First-principles data

With vdW-DF3-opt1, we obtain for Na3VS3Se (R3m) an enthalpy of formation of -1.00 eV/atom.

With GGA-PBEsol, we obtain for Co3AsTe4 (I-42m, tetragonal) a minimum optical phonon frequency ω_min at the Γ point (imaginary modes negative) of 22.45 1/cm.

Calculations on double perovskite Sr2AlTaO6 (Fm-3m) (at 5 GPa) with GGA-PBEsol yield a ν_H of 0.248, a longitudinal sound velocity v_l (polycrystalline) of 7.316 km s⁻¹, a v_t (polycrystal) of 4.236 km s⁻¹ and a Θ_D (elastic) of 620.8 K.

Calculations on Cu2CdSiSSe3 (Cm, monoclinic) with optB86b-vdW yield a hole effective mass (harmonic mean over directions) of 0.281 m0.

With HSE06+D3, we obtain for GaAsSe4 (P-42c) (remark: without LO-TO splitting) a highest Γ-point phonon frequency of 331 1/cm.

Calculations on NbRu2 (I4/mmm, tetragonal) (on the lattice of MoRu2) with TASK yield a mean density of states in a window of roughly ±0.2 eV centred on E_F of 0.808 states/eV per atom and a mean Fermi speed of 4.523 10⁵ m/s.

Calculations on CaMg2PAs (P3m1, trigonal) with GGA-PBEsol yield a B_0 of 57 GPa.

Calculations on K2SCl4 (I4/mmm, tetragonal) with vdW-DF2 yield an enthalpy of formation of -1.40 eV/atom.

Calculations on Sc2AlN3 (Immm) (-0.5% uniaxial strain along [001]) with PET-MAD-S 1.6+D3(BJ) (machine-learned potential) yield a strain energy E_s of 0.352 meV/atom and a uniaxial tensile stress (negative in compression) of -2.269 GPa.

With HSE06, we obtain for TaNb2N5 (Cmc21, orthorhombic) a hole effective mass (harmonic mean over directions) of 0.552 m0, a maximum zone-centre vibrational frequency of the computational cell of 875.9 1/cm and a mixing enthalpy with respect to Cmcm Ta3N5 and Cmcm Nb3N5 of 2.926 meV/atom.

With GGA-PBEsol, we obtain for WIr2Ga (P4/mmm, tetragonal) a C13 of 215.6 GPa, a C33 of 365.4 GPa, a C44 of 131.5 GPa, an orientationally averaged unscreened plasma frequency of 6.191 eV, a ħω_p,ab of 6.119 eV and an unscreened plasma frequency along c of 6.331 eV.

Calculations on Au2HPS4 (P1, triclinic) (on the lattice of Ag2HPS4) with GGA-PBEsol yield a minimum optical phonon frequency ω_min at the Γ point (imaginary modes negative) of 39.07 1/cm.

Calculations on Mg3Y6Cu2Ni (Cmmm, orthorhombic) (-0.5% biaxial strain in the (010) plane) with HSE06 yield a cell volume per atom of 24.3 Å3/atom.

Calculations on ordered W0.375Mo0.625 (P4/mmm, tetragonal) with PBEsol+DMFT yield a maximum long-time d-shell magnetic moment in the paramagnetic phase of 0.052 μ_B, a largest equal-time local magnetic moment of any d shell of 1.732 μ_B and a mass enhancement factor of 1.062.

With r²SCAN, we obtain for Ta6CN5 (Amm2, orthorhombic) an enthalpy of formation of -1.22 eV/atom.

With GGA-PBEsol, we obtain for K2N3I (P4/mbm) a Hill shear modulus of 11.27 GPa, a Young's modulus E in the Hill approximation of 28.11 GPa, a C11 of 36.62 GPa, a C12 of 15.97 GPa and a C13 of 7.41 GPa.